First-principles data

PBEsol predicts that a V_S^{×} center (site 2 of 2) in orthorhombic LiHS (Pmc21, no. 26) (24-atom supercell, referenced to the pure elements) has a formation enthalpy of 2.26 eV. PET-OMat-S+D3(BJ) (machine-learned potential) predicts that an atomically thin sheet of monoclinic GaAsP2 (Cm, no. 8) (2-layer slab) has a cleavage energy E_cl of 0.86 J m-2.